Computed values

## amorphous In-Ga oxide (In:Ga = 1:2), O atom (bonded to 3 Ga; 3.15 Å from the defect) at an O vacancy holding two H (charge +2; as one H on metal and a hydroxyl; the missing O was bonded to 3 Ga; nearest metals Ga at 2.0 Å, Ga at 2.1 Å, Ga at 2.3 Å, Ga at 2.8 Å and Ga at 3.1 Å)
r²SCAN results
remark: such values missed their lab check; a learned potential made the glass
¹⁷O C_Q: 5.44 MHz
electric field gradient asymmetry parameter: 0.82

## amorphous In-Ga-O with In:Ga = 1:5, O atom (bonded to 1 In and 2 Ga; 2.08 Å from the defect) at an O vacancy (charge +2; the missing O was bonded to 3 Ga; nearest metals Ga at 1.9 Å, Ga at 1.9 Å, Ga at 2.0 Å, Ga at 3.5 Å and Ga at 3.6 Å)
LAK on r²SCAN geometries results
remark: such values missed their lab check; a learned potential made the glass
¹⁷O C_Q: 5.72 MHz

## amorphous In-Ga oxide (In:Ga = 2:1), O atom (bonded to 4 In; to 3 In without the defect; 3.45 Å from the defect) at interstitial H (charge -1; as a hydroxyl; nearest metals Ga at 2.4 Å, In at 2.6 Å, Ga at 2.8 Å, In at 3.0 Å and In at 3.1 Å)
r²SCAN results
remark: such values missed their lab check; a learned potential made the glass; metals trap two of the electrons, and in HSE06 such forms are almost never as stable as charge +1
¹⁷O C_Q: 2.58 MHz
electric field gradient asymmetry parameter: 0.65

## amorphous Ga-Zn-O with Ga:Zn = 5:1, O atom (bonded to 1 Ga and 2 Zn; 2.65 Å from the defect) at interstitial H (charge -1; as H on metal; nearest metals Zn at 1.6 Å, Ga at 1.7 Å, Ga at 3.0 Å, Ga at 3.1 Å and Ga at 3.6 Å)
HSE06 on r²SCAN geometries results
remark: such values missed their lab check; a learned potential made the glass; usually not the lowest form at this charge; the sign means little, as η is near 1
¹⁷O C_Q: 5.49 MHz